Calculations on the reaction Ru(dmbd)(CO)3 → Ru(dmbd)(CO)2* + CO (Ru(dmbd)(CO)3 = tricarbonyl(2,3-dimethylbutadiene)ruthenium) on a-Al2O3 slab with 7.2 surface OH per nm² (surface cell area 1.11 nm², p = 10 Pa) with transition-state theory on ωB97M-V//r2SCAN+rVV10 (remark: r2SCAN+rVV10 missed its lab check on sticking probabilities; one patch of a glass that a learned potential made; the slab has a lower form) yield a Arrhenius activation energy of the reaction from the adsorbed state (250 °C) of 1.44 eV, a log10 of the rate constant of the reaction from the adsorbed state in s⁻¹ (250 °C) of -1.1, a log10 of the reverse rate constant in s⁻¹ (250 °C) of 6.2 and a log10 of the reaction probability per collision (250 °C) of -10.7.